DFT results

crystal	space group	functional	remark	result	experiment
L12 NbZn3	Pm-3m	the RPA on formation and cohesion (on PBEsol's orbitals)	-	E_f (RPA) -0.20 eV per atom	-
rhombohedral GeTe	-	the RPA on formation and cohesion (on PBEsol's orbitals)	-	E_f (RPA) -0.04 eV per atom; RPA atomization energy per atom 2.95 eV per atom	formation enthalpy = -7.8 kcal/mol (298 K), cohesive energy = 589 kJ/mol (heats of formation)
LiPd2Al	Fm-3m	the RPA on formation and cohesion (on PBEsol's orbitals)	-	E_f (RPA) -0.82 eV per atom; RPA atomization energy per atom 3.76 eV per atom	-
NbPd2	Immm	the RPA on formation and cohesion (on PBEsol's orbitals)	-	E_f (RPA) -0.48 eV per atom	-
YAl2	Fd-3m	the RPA on formation and cohesion (on PBEsol's orbitals)	-	E_f (RPA) -0.60 eV per atom; RPA atomization energy per atom 4.08 eV per atom	formation enthalpy = -151 kJ/mol (298 K)
Li2CdSn	Fm-3m	the RPA on formation and cohesion (on PBEsol's orbitals)	from white Sn	E_f (RPA) -0.33 eV per atom	-
BaZn2P2	I4/mmm	the RPA on formation and cohesion (on PBEsol's orbitals)	-	E_f (RPA) -0.78 eV per atom; RPA atomization energy per atom 2.91 eV per atom	-
B2 NiBe	-	the RPA on formation and cohesion (on PBE's orbitals)	-	E_f (RPA) -0.44 eV per atom; RPA atomization energy per atom 4.01 eV per atom	-
MnP-type RhAs	-	the RPA on formation and cohesion (on PBEsol's orbitals)	-	E_f (RPA) -0.50 eV per atom; RPA atomization energy per atom 4.62 eV per atom	-
Ca9Si3Sb2	P-3m1	the RPA on formation and cohesion (on PBEsol's orbitals)	-	E_f (RPA) -0.69 eV per atom; RPA atomization energy per atom 2.98 eV per atom	-
CaY2ZrO6	R3	the RPA on formation and cohesion (on PBEsol's orbitals)	from hcp Zr	E_f (RPA) -3.66 eV per atom	-
ScNi4Cd	F-43m	the RPA on formation and cohesion (on PBEsol's orbitals)	-	E_f (RPA) -0.36 eV per atom	-